Calculated properties

r²SCAN on r²SCAN+rVV10 geometries gives a surface Hf atom (bonded to 5 O and H, and to C of the adsorbate; 0.8 Å below the adsorbate-free surface's top heavy atom) beside intact adsorbed ZnEt2 on clean m-HfO2(001) (adsorption density 0.95 nm⁻²) (remark: the surface is metastable, as it has a lower form) a ground-state Bader charge of Hf of 2.58 e and a final-state partial charge on Hf from Bader analysis, including the charge of the core hole of 2.69 e.